Crystal & Symmetry & Case & Theory & Remark & Result \\
\hline
tetragonal Ta$_2$Si & I4/mcm, no. 140 & (100) facet, outermost layer a half-occupied layer of Si, subsurface Ta & r²SCAN & - & work function 4.35 eV \\
CrB4 & Pnnm & (101) surface, ending in B over B and Cr & r²SCAN & - & tensile surface stress averaged over directions 0.2 N/m \\
K3AlP2 & P-1 & Mg on Al's site, site 2i at 0.35 0.22 0.57, in the growth that favours it most & r2SCAN+rVV10 with HSE06 band edges & further charges may be stable & formation energy with Fermi level at valence band top (charge -1) 1.09 eV \\
triclinic La$_4$Zr$_3$O$_{12}$ & P1, no. 1 & H at an interstitial site, optimal growth conditions for forming the defect & r2SCAN with HSE06 band edges & - & formation energy with Fermi level in mid gap 0.33 eV \\
Hg$_{0.5}$Mn$_{0.5}$Se & F$\bar{4}$3m, no. 216 & random alloy & r2SCAN+rVV10 & - & formation energy -0.56 eV per atom \\
orthorhombic ZnFeF$_4$ & Cmmm, no. 65 & (110) facet, outermost layer F, subsurface Zn, from the bulk band edges & HSE06 & - & electron affinity 3.57 eV \\
ZnCrN2 & Pna21 & (001) surface, ending in N over N and ZnCr & r²SCAN & - & work function 5.12 eV \\
Ba2HfS4 & I4/mmm & (110) surface, ending in half a plane of S over Ba2HfS2 & r2SCAN+rVV10 & - & calculated gap at face 1.14 eV \\
AgSnO(AsO4) & C2/c & (11-1) surface, ending in Ag over O and, on the other side, ending in O over Sn & r²SCAN & - & mean surface energy 0.99 J/m²; mean tensile surface stress averaged over directions 0.5 N/m \\
rhombohedral Ba$_4$CaS$_5$ & R$\bar{3}$m, no. 166 & (10$\bar{1}$4) facet, outermost layer S, subsurface Ba, S and Ba, from the bulk band edges & r2SCAN+rVV10 & - & electron affinity 2.97 eV \\
Ba2Ti6O13 & C2/m & (100) surface, ending in half a plane of O over Ba, from the bulk band edges & HSE06 & - & ionization energy 3.33 eV \\
monoclinic Pb$_2$CdO$_2$Cl$_2$ & C2/m, no. 12 & (001) facet, outermost layer Cl, subsurface Pb & r2SCAN+rVV10 & - & outer atoms move out from slab middle (Cl) -0.04 Å \\
monoclinic DyP$_5$ & P2$_1$/m, no. 11 & (10$\bar{1}$) facet, outermost layer 2 P, subsurface DyP$_2$, from the bulk band edges & HSE06 & 4f levels left out & ionization energy 6.06 eV \\
α-PbO & - & S dopant on an O site, optimal growth conditions for forming the defect & r2SCAN+rVV10 with HSE06 band edges & further charges may be stable & formation energy with Fermi level in mid gap 1.51 eV \\
monoclinic BaCo$_3$O$_6$ & C2/m, no. 12 & (10$\bar{1}$) facet, outermost layer 3 O, subsurface BaCo$_3$ & r2SCAN+U & - & filled surface states above valence top 0.43 eV; empty surface states below conduction bottom 0.64 eV; tensile surface stress averaged over directions 0.8 N/m \\
monoclinic Zn$_2$Sn$_2$AsP$_3$ & C2, no. 5 & - & r²SCAN & - & nearest neighbours (Zn–P) 2.37 Å; nearest neighbours (Zn–As) 2.47 Å; nearest neighbours (Sn–P) 2.52 Å \\
CaSn3 & Pm-3m & (110) surface, ending in half a plane of Sn over CaSn & r²SCAN & - & outer atoms move out from slab middle (Sn) -0.24 Å \\
monoclinic Sr$_2$NbN$_3$ & C2/c, no. 15 & vacant N site, 8f site, fractional coordinates 0.17, 0.34, 0.37 & HSE06 & further charges may be stable & transition level above valence band (+2/+1) 1.05 eV; transition level below conduction band (+2/+1) 2.31 eV; transition level above valence band (+1/0) 2.52 eV; transition level below conduction band (+1/0) 0.84 eV; transition level above valence band (0/-1) 3.05 eV; transition level below conduction band (0/-1) 0.31 eV \\
corundum Al$_2$O$_3$ & - & interstitial Co (Co$_{\mathrm{i}}$) diffusion, 1+ charge state, unpaired electrons: 2 & RPA+ on HSE06's orbitals & In earlier runs, with structures that HSE06 relaxed itself, its barrier was 2.82 eV, so r2SCAN's may not suit this or the later methods; this method missed its lab check & migration barrier (within the (0 0 1) plane) 3.12 eV \\
zircon-type ScPO$_4$ & I4$_1$/amd, no. 141 & vacant O site & r2SCAN with HSE06 band edges & - & transition level above valence band (+2/0) 2.85 eV; transition level below conduction band (+2/0) 3.85 eV \\
2H-AgInO2 & P63/mmc & (10-10) surface, ending in AgO2 over 2 In & r²SCAN & - & filled surface states above valence top 0.22 eV; tensile surface stress averaged over directions 1.1 N/m \\
cubic Ca$_{19}$In$_8$N$_7$ & Fm$\bar{3}$m, no. 225 & - & r²SCAN & - & volume 23.2 Å³ per atom \\
trigonal LaCuZnP$_2$ & P3m1, no. 156 & (10$\bar{1}$2) facet, outermost layer P, subsurface Zn, from the bulk band edges & HSE06 & - & electron affinity 3.84 eV \\
chalcopyrite ZnGeP2 & I-42d & Sb on Ge's site & r2SCAN with HSE06 band edges & - & emission width at 300 K (hole capture at charge 0) 0.32 eV \\